* La4 O7 Se3 Si2 (space group No. 141): r2SCAN meta-GGA n-type DOS effective mass 6.6 mₑ, effective DOS Nc (T = 300 K) 4.3e+20 cm^-3, energy separation to the next conduction band 0.00 eV, effective mass of a hole (m*h) 1.5 mₑ, valence band DOS mass 1.3 mₑ, effective density of states in the valence band at 300 K 3.8e+19 cm^-3
* P7 Sn1 (space group No. 14): r2SCAN meta-GGA n-type DOS effective mass 2.2 mₑ, effective DOS Nc (T = 300 K) 8e+19 cm^-3, energy separation to the next conduction band 0.00 eV, effective mass of a hole (m*h) 0.53 mₑ, valence band DOS mass 0.66 mₑ, effective density of states in the valence band at 300 K 1.3e+19 cm^-3
* zinc tetracyanoborate (ZnB2C8N8) (space group No. 164): r2SCAN+rVV10 n-type DOS effective mass 1.8 mₑ, effective DOS Nc (T = 300 K) 6e+19 cm^-3, energy separation to the next conduction band 0.19 eV, effective mass of a hole (m*h) 6.5 mₑ, valence band DOS mass 15 mₑ, effective density of states in the valence band at 300 K 1.4e+21 cm^-3
* Bi1 S5 Sb1 Sr2 (space group No. 36): r2SCAN+rVV10 n-type DOS effective mass 0.43 mₑ, effective DOS Nc (T = 300 K) 7e+18 cm^-3, energy separation to the next conduction band 0.31 eV, effective mass of a hole (m*h) 0.62 mₑ, valence band DOS mass 1.6 mₑ, effective density of states in the valence band at 300 K 4.8e+19 cm^-3
* AgGaI2Br2 (space group P1): r2SCAN+rVV10 n-type DOS effective mass 0.45 mₑ, effective DOS Nc (T = 300 K) 7.5e+18 cm^-3, energy separation to the next conduction band 1.44 eV, effective mass of a hole (m*h) 2.0 mₑ, valence band DOS mass 3.2 mₑ, effective density of states in the valence band at 300 K 1.4e+20 cm^-3
* Sn3(PO4)F3 (space group R3): r2SCAN meta-GGA n-type DOS effective mass 4.5 mₑ, effective DOS Nc (T = 300 K) 2.4e+20 cm^-3, energy separation to the next conduction band 0.07 eV, effective mass of a hole (m*h) 3.8 mₑ, valence band DOS mass 7.1 mₑ, effective density of states in the valence band at 300 K 4.8e+20 cm^-3
* Co1 Nb1 Se3 Tl1 (space group No. 11): r2SCAN meta-GGA n-type DOS effective mass 1.1 mₑ, effective DOS Nc (T = 300 K) 3e+19 cm^-3, CB1–CB2 separation within the CBM spin channel 0.02 eV, effective mass of a hole (m*h) 2.1 mₑ, valence band DOS mass 2.4 mₑ, effective density of states in the valence band at 300 K 9.3e+19 cm^-3
* C7H8BrNO2S (space group No. 14): r2SCAN+rVV10 n-type DOS effective mass 9.4 mₑ, effective DOS Nc (T = 300 K) 7.3e+20 cm^-3, energy separation to the next conduction band 0.00 eV, effective mass of a hole (m*h) 14 mₑ, valence band DOS mass 12 mₑ, effective density of states in the valence band at 300 K 1.1e+21 cm^-3
* C8H12Br2Se (space group No. 15): r2SCAN+rVV10 n-type DOS effective mass 1.8 mₑ, effective DOS Nc (T = 300 K) 6e+19 cm^-3, energy separation to the next conduction band 0.00 eV, effective mass of a hole (m*h) 1.4 mₑ, valence band DOS mass 1.3 mₑ, effective density of states in the valence band at 300 K 3.7e+19 cm^-3
* As3 La1 Zn3 (space group No. 40): r2SCAN meta-GGA n-type DOS effective mass 1.0 mₑ, effective DOS Nc (T = 300 K) 2.6e+19 cm^-3, energy separation to the next conduction band 0.04 eV, effective mass of a hole (m*h) 0.44 mₑ, valence band DOS mass 0.58 mₑ, effective density of states in the valence band at 300 K 1.1e+19 cm^-3
* pentaborane(11) (B5H11) (space group No. 14): r2SCAN+rVV10 n-type DOS effective mass 5.1 mₑ, effective DOS Nc (T = 300 K) 2.9e+20 cm^-3, energy separation to the next conduction band 0.00 eV, effective mass of a hole (m*h) 3.4 mₑ, valence band DOS mass 3.4 mₑ, effective density of states in the valence band at 300 K 1.6e+20 cm^-3
* Ca2 O6 Ta1 Ti1 (space group No. 11): r2SCAN+U n-type DOS effective mass 2.0 mₑ, effective DOS Nc (T = 300 K) 7.1e+19 cm^-3, CB1–CB2 separation within the CBM spin channel 0.09 eV, effective mass of a hole (m*h) 3.4 mₑ, valence band DOS mass 5.4 mₑ, effective density of states in the valence band at 300 K 3.2e+20 cm^-3
* K5BiO5 (space group C2/c): r2SCAN meta-GGA n-type DOS effective mass 0.60 mₑ, effective DOS Nc (T = 300 K) 1.2e+19 cm^-3, energy separation to the next conduction band 0.73 eV, effective mass of a hole (m*h) 23 mₑ, valence band DOS mass 20 mₑ, effective density of states in the valence band at 300 K 2.3e+21 cm^-3
* Cl5 Cs2 O1 Pa1 (space group No. 107): r2SCAN+rVV10 n-type DOS effective mass 32 mₑ, effective DOS Nc (T = 300 K) 4.6e+21 cm^-3, energy separation to the next conduction band 0.20 eV, effective mass of a hole (m*h) 8.8 mₑ, valence band DOS mass 13 mₑ, effective density of states in the valence band at 300 K 1.2e+21 cm^-3
* CaWBO5 (space group C2/c): r2SCAN+U n-type DOS effective mass 2.5 mₑ, effective DOS Nc (T = 300 K) 1e+20 cm^-3, CB1–CB2 separation within the CBM spin channel 0.00 eV, effective mass of a hole (m*h) 3.2 mₑ, valence band DOS mass 7.7 mₑ, effective density of states in the valence band at 300 K 5.4e+20 cm^-3
* MgMn3Cl8 (space group R-3m): r2SCAN+U+rVV10 n-type DOS effective mass 5.2 mₑ, effective DOS Nc (T = 300 K) 3e+20 cm^-3, CB1–CB2 separation within the CBM spin channel 0.01 eV, effective mass of a hole (m*h) 4.0 mₑ, valence band DOS mass 7.8 mₑ, effective density of states in the valence band at 300 K 5.4e+20 cm^-3
* BaAt2·2H2O (space group No. 15): r2SCAN meta-GGA n-type DOS effective mass 0.24 mₑ, effective DOS Nc (T = 300 K) 3e+18 cm^-3, energy separation to the next conduction band 1.27 eV, effective mass of a hole (m*h) 0.90 mₑ, valence band DOS mass 2.7 mₑ, effective density of states in the valence band at 300 K 1.1e+20 cm^-3
* Cs2 F5 Nb1 O1 (space group No. 107): r2SCAN meta-GGA n-type DOS effective mass 22 mₑ, effective DOS Nc (T = 300 K) 2.6e+21 cm^-3, energy separation to the next conduction band 0.80 eV, valence band DOS mass 31 mₑ, effective density of states in the valence band at 300 K 4.4e+21 cm^-3, energy offset between the first and second valence bands 0.03 eV
* AgBi2O3F (space group P21/m): r2SCAN+rVV10 n-type DOS effective mass 0.97 mₑ, effective DOS Nc (T = 300 K) 2.4e+19 cm^-3, energy separation to the next conduction band 0.77 eV, effective mass of a hole (m*h) 1.2 mₑ, valence band DOS mass 1.5 mₑ, effective density of states in the valence band at 300 K 4.5e+19 cm^-3
* K3CaMn2Cl9 (space group P-3m1): r2SCAN+U+rVV10 n-type DOS effective mass 8.4 mₑ, effective DOS Nc (T = 300 K) 6.1e+20 cm^-3, CB1–CB2 separation within the CBM spin channel 0.01 eV, effective mass of a hole (m*h) 6.4 mₑ, valence band DOS mass 11 mₑ, effective density of states in the valence band at 300 K 9.5e+20 cm^-3
* C9H12N6O5 (space group P-1): r2SCAN+rVV10 n-type DOS effective mass 6.6 mₑ, effective DOS Nc (T = 300 K) 4.3e+20 cm^-3, energy separation to the next conduction band 0.01 eV, valence band DOS mass 22 mₑ, effective density of states in the valence band at 300 K 2.6e+21 cm^-3, energy offset between the first and second valence bands 0.01 eV
* Li3PdF6 (space group R-3): r2SCAN meta-GGA n-type DOS effective mass 15 mₑ, effective DOS Nc (T = 300 K) 1.5e+21 cm^-3, CB1–CB2 separation within the CBM spin channel 0.00 eV, ΔE from CBM to opposite-spin CBM 0.01 eV, valence band DOS mass 24 mₑ, effective density of states in the valence band at 300 K 3e+21 cm^-3
* Al1 La1 S3 (space group No. 14): r2SCAN meta-GGA n-type DOS effective mass 1.5 mₑ, effective DOS Nc (T = 300 K) 4.5e+19 cm^-3, energy separation to the next conduction band 0.78 eV, effective mass of a hole (m*h) 2.0 mₑ, valence band DOS mass 3.4 mₑ, effective density of states in the valence band at 300 K 1.6e+20 cm^-3
* Br8 Na2 Sn3 (space group No. 12): r2SCAN+rVV10 n-type DOS effective mass 0.60 mₑ, effective DOS Nc (T = 300 K) 1.2e+19 cm^-3, energy separation to the next conduction band 0.50 eV, effective mass of a hole (m*h) 2.4 mₑ, valence band DOS mass 4.0 mₑ, effective density of states in the valence band at 300 K 2e+20 cm^-3